At the r²SCAN level, a neutral V(Rh) center in thiospinel CoRh2S4 (Rh-rich) (remark: ends as Co on Rh's site beside a vacancy of Co) shows an energy of formation of 2.1 eV.
At the r2SCAN+rVV10 level, tetragonal Ca5BiP2 (I4/mcm, #140) shows a net spin moment of 0.0 μ_B/atom.
At the r2SCAN with spin–orbit coupling level, monoclinic FePd8Ga2 (C2/m, #12) shows a magnetic anisotropy constant K of 0.019 MJ/m³ and an E_MCA of 0.019 meV per magnetic atom.
According to r²SCAN, the 189Os Mössbauer spectrum of Sc3OsAl3Si2 (P-62m) has an eQV_zz(Os) of -0.76 mm/s, a main component Vzz of the EFG tensor at Os of -1.07 ×10²¹ V/m² and an Os quadrupolar asymmetry parameter ηQ of 0.00.